cobalt-boron glass (75 at.% Co and 25 at.% B); r²SCAN (remark: a learned potential made the glass); harmonic specific heat at 100 K: 0.220 J/(g K); harmonic specific heat at 150 K: 0.319 J/(g K); harmonic specific heat at 200 K: 0.382 J/(g K); harmonic specific heat at 250 K: 0.422 J/(g K); harmonic specific heat at room temperature: 0.449 J/(g K); harmonic specific heat at 400 K: 0.481 J/(g K)
Zr0.56La0.36Hf0.08Ox glass; r2SCAN with HSE06's shift (remark: a learned potential made the glass); computed E_Tauc: 5.186 eV; n (λ = 633 nm): 2.116
Ge–Si–Sb–Te–Se glass (12 at.% Ge, 18 at.% Si, 23 at.% Sb, 26.3 at.% Te and 20.7 at.% Se); r2SCAN+D3 (remark: a learned potential made the glass); E_form: -0.046 eV/atom
amorphous Ti43Sr23Mg20Hf14 oxide; r2SCAN with HSE06's shift (remark: a learned potential made the glass); computed E_Tauc: 4.628 eV; n (λ = 633 nm): 2.010